First-principles data

Compound, Space group, Case, Theory, Remark, Substitution energy E_sub [eV]
Ge₃SiO₈, #65, "silver incorporated on the silicon sublattice (AgSi), substitution level 1/4", DFT-PBE, -, 9.80
Li2CuVS4, P-42m, "Mo substituting for V, 1 in 4", DFT-r2SCAN, doubtful: it includes the strain energy of another functional's geometry, 1.70
Ge₃Si, #31, "boron incorporated on the silicon sublattice (BSi), substitution level 1/8", PET-OMAD-S (machine-learned potential), -, 0.57
InAlPSb, R3m, "S substituting for Sb, 1 in 7", PET-MAD-S 1.6 (machine-learned potential), -, -1.27
diopside (CaMgSi2O6), C2/c, "Cu substituting for Mg, 1 in 4", SevenNet-0+D3(BJ) (machine-learned potential), -, 5.72
SrGa₂, #191, "tantalum incorporated on the strontium sublattice (TaSr), substitution level 1/8", DFT-PBE, doubtful: it includes the strain energy of another functional's geometry, 3.87
WMoS₄, #187, "bismuth incorporated on the tungsten sublattice (BiW), substitution level 1/4", r²SCAN+rVV10, doubtful: it includes the strain energy of another functional's geometry, 6.51
PtPdSi₂, #11, "indium incorporated on the silicon sublattice (InSi) (site 1 of 2), at a (010) biaxial strain of -3% (ordered structure's axes), site fraction 1/16", DFT-PBEsol, -, 0.66
W3MoS8, Pmm2, "Br substituting for S (site 1 of 4), 1 in 16", optB88-vdW, doubtful: it includes the strain energy of another functional's geometry, 1.89
Ti3CN2, P-3m1, "Hf substituting for Ti (next to 6 N), 1 in 12", DFT-PBE, -, 0.01
ZrSeF₂, #123, "antimony incorporated on the zirconium sublattice (SbZr), substitution level 1/8", MACE-MPA-0 (machine-learned potential), -, 5.28
In₂GaSb₃, #6, "germanium incorporated on the antimony sublattice (GeSb) (site 2 of 6), substitution level 1/12", DFT-r2SCAN, doubtful, 0.78
α-Ga4GeO8, C2/m, "Zn substituting for Ga (6-fold site), 1 in 8", DFT-PBE, -, 2.91
MoSiAs, #129, "aluminum incorporated on the silicon sublattice (AlSi), substitution level 1/8", DFT-PBE, -, -0.17
CaNiH₃, #166, "magnesium incorporated on the calcium sublattice (MgCa), substitution level 1/7", revTPSS, doubtful: it includes the strain energy of another functional's geometry, 1.68
beta-Ge₃N₄, #176, "sulfur incorporated on the nitrogen sublattice (SN) (site 1 of 2), substitution level 1/16", MACE-MPA-0 (machine-learned potential), -, 1.71
In₂Ga₂S₃Se, #6, "lead incorporated on the indium sublattice (PbIn) (next to 1 Ga, 2 S and 1 Se), substitution level 1/8", SevenNet-0 (machine-learned potential), doubtful: it relaxed to a cell whose proportions differ from the given one's by over 8%, 0.46
HfSnS₄, #10, "lanthanum incorporated on the hafnium sublattice (LaHf), at +1.5% equibiaxial strain parallel to the (100) plane ({0001} in the hexagonal setting), 1 of every 4 replaced", PBE+D3(BJ), -, 0.76
GeSb2Se2Te2, -, "As substituting for Te (site 1 of 2) in a sheet, 1 in 8", rVV10, -, 0.55
demicheleite-(I) (BiSI), -, "hafnium incorporated on the bismuth sublattice (HfBi), substitution level 1/8", MACE-MPA-0+D3(BJ) (machine-learned potential), -, -1.95
HfTaSe₄, #164, "niobium incorporated on the tantalum sublattice (NbTa), substitution level 1/4", DFT (LDA), doubtful: it includes the strain energy of another functional's geometry, -0.27
Ca₂Be₄As₃P, #1, "selenium incorporated on the arsenic sublattice (SeAs) (site 2 of 3), substitution level 1/15", DFT-r2SCAN, doubtful, 0.06
NaAlSTe, #25, "arsenic incorporated on the tellurium sublattice (AsTe), substitution level 1/8", DFT-r2SCAN, -, 0.55
Ta₂VC₃, #12, "lead incorporated on the tantalum sublattice (Pb_Ta), substitution level 1/10", DFT-r2SCAN, -, 8.19